{"formula": "cubic magnesium cadmium telluride Mg3CdTe4", "sg": "P-43m, No. 215", "case": "substitutional La on the Mg site, atomically ordered alloy", "xc": "r2SCAN+rVV10", "distance from the La atom to its nearest neighbour, Te (charge +1) [Å]": 3.10, "displacement of the La atom from the lattice site (charge +1) [Å]": 0.03}